First-principles data

With rev-vdW-DF2, we obtain for the band of the Si-Si stretch of SiH2 bonded to two Si (mixed with the motion of the slab's own bonds; Si-Si stretch of SiH2 bonded to Si; one mode per cell) at the reacting site after the step Si2H6(g) → Si2H5* + H* (at the two atoms of one dimer (bare Si and bare Si)) on clean 2×1-reconstructed Si(001) surface (2.4 nm² cell) (remark: the product may have lower forms) a ⟨d⟩ of the stretching bonds of 2.352 Å.
With rev-vdW-DF2, we obtain for the band of the Si-O stretch of OH bonded to Hf and Si (mixed with the motion of the slab's own bonds; one mode per cell) at the reacting site after the step O-HfCl3* + NH3 → O-HfCl2(NH2)* + HCl (earlier: HfCl4 binds at O-H and loses Cl as HCl) on α-cristobalite SiO₂(101) surface with 4.9 single silanol groups per nm² (1.6 nm² cell) (remark: the product may have lower forms) a ⟨d⟩ of the stretching bonds of 1.684 Å.
With rev-vdW-DF2, we obtain for the band of the N-C stretch of CH3 bonded to N (mixed with the skeletal bend at N bonded to two C and Hf; the highest in wavenumber of 3 such; one mode per cell) at the reacting site after the step N-H* + Hf(NEtMe)4 → N-Hf(NEtMe)3* + HNEtMe on β-Si₃N₄(0001) surface terminated with 6.0 NH₂ and 6.0 NH per nm² (1.5 nm² cell) (remark: the product may have lower forms) a ⟨d⟩ of the stretching bonds of 1.456 Å.
Calculations on the band of the Ge-H stretch of GeH bonded to three Ge (one mode per cell) at the reacting site before the step Ge-H* + SiMe3(NMe2) → Ge-SiMe3* + HNMe2 on 2×1-reconstructed (100) face of germanium with one hydrogen atom chemisorbed on every dimer atom (1.3 nm² cell) with DFT-PBEsol yield a ⟨d⟩ of the stretching bonds of 1.549 Å.
With DFT-PBEsol, we obtain for the band of the Hf-Cl stretch of Cl bonded to two Hf (mixed with the skeletal bend at Hf bonded to Cl and six O; one mode per cell) at the reacting site after the step O-H* + HfCl4 → O-HfCl3* + HCl on hydroxyl-covered monoclinic HfO₂(001) with 7.6 bridged OH groups per nm² (1.1 nm² cell) (remark: the product may have lower forms) a ⟨d⟩ of the stretching bonds of 2.425 Å.
Calculations on the band of the O-H stretch of OH bonded to two Ta (the lower in wavenumber of 2 such; one mode per cell) on amorphous Ta₂O₅ surface model (OH coverage = 4.7 nm⁻²) (1.3 nm² cell) with rev-vdW-DF2 (remark: one small patch, and a learned potential made the glass) yield a ⟨d⟩ of the stretching bonds of 0.977 Å.
Calculations on the band of the symmetric N-H stretch of weakly hydrogen-bonded NH2 bonded to Al and Mo (one mode per cell) at the reacting site after the step N-H* + MoO2Cl2 → N-MoO2Cl* + HCl on AlN(10-10), with one NH2 on each top Al and one H on each top N (0.9 nm² cell) with r2SCAN+rVV10 (remark: the product may have lower forms) yield a ⟨d⟩ of the stretching bonds of 1.022 Å, a Cartesian harmonic force constant k coupling the two atoms along their bond of 38.2 eV/Å² and a H···N hydrogen-bond length of 2.41 Å.
With rev-vdW-DF2, we obtain for the band of the Si-O stretch of O bonded to three Mg and Si (one mode per cell) at the reacting site after the step O-H* + SiMe3(NMe2) → O-SiMe3* + HNMe2 on hydroxylated MgO(111), with 13.1 bridging OH per nm² (0.9 nm² cell) (remark: the product may have lower forms) a ⟨d⟩ of the stretching bonds of 1.635 Å.
Calculations on the band of the O-H stretch of OH bonded to two Al (the lower in wavenumber of 2 such; 2 modes per cell) at the reacting site before the step O-H* + HfCl4 → O-HfCl3* + HCl on hydroxylated α-Al2O3(0001), with 15.3 bridging OH per nm² (1.4 nm² cell) with rev-vdW-DF2 yield a ⟨d⟩ of the stretching bonds of 0.972 Å.
With DFT-PBEsol, we obtain for the band of the antisymmetric C-H stretch of CH2 bonded to C and S (mixed with the antisymmetric C-H stretch of CH3 bonded to C; one mode per cell) at the reacting site after the step EtSH → SEt* + H* (EtSH dissociates at a bond to H) on bare cobalt (0001) substrate (0.8 nm² cell) (remark: the product may have lower forms) a ⟨d⟩ of the stretching bonds of 1.103 Å.